First-principles data

r2SCAN+rVV10//rev-vdW-DF2 predicts that the reaction Ru(cymene)(chd)* → Ru(cyclo[CH2CHCHCHCHCH])(cymene)* + H* on Ru(0001) (chd: 1,3-cyclohexadiene, cymene: p-cymene) (remark: the same calculation in rev-vdW-DF2 missed its lab check) has an activation barrier from the adsorbed reactant of 0.90 eV and an energy of the transition state relative to the gas-phase reactant of -1.44 eV. optB88-vdW//rev-vdW-DF2 predicts that CCCHCHCHCC(a) → CHCHCC(a) + CHCC(a) on the molybdenum (110) surface (remark: the same calculation in rev-vdW-DF2 missed its lab check) has an activation barrier from the adsorbed reactant of 1.17 eV.